Computed values

Σ5 (310)[001] symmetric tilt coincidence-site-lattice boundary in CsCl-type IrAl with Si occupying the Al site, most stable site, one solute atom per 0.85 nm²
functional: r2SCAN
distance from the Si solute to the nearest Ir atom: 2.42 angstrom
distance from the Si solute to the nearest Al atom: 3.00 angstrom
Bader charge of the Si solute: 1.38 e
Voronoi volume of the Si solute: 12.9 Å³